Calculations on Hg_Al (11-fold site) in Ba7Al13 in P-3m1, no. 164 (1 out of 26) with DFT (PBEsol) yield an energy of substitution of -0.26 eV.
With DFT (PBEsol), we obtain for Bi substituting for Sc in ScHfZr2N in P2/m (1 in 6) an energy of substitution of -0.21 eV.
With r2SCAN+SOC, we obtain for Ge_Al in AuAl in P-6m2, no. 187 (1 out of 12) an energy of substitution of 1.13 eV.
Calculations on Ga_Sn in Cs2SnCl2At2 in I4/mmm, no. 139 (1 out of 5) with DFT (PBEsol) yield an energy of substitution of 0.56 eV.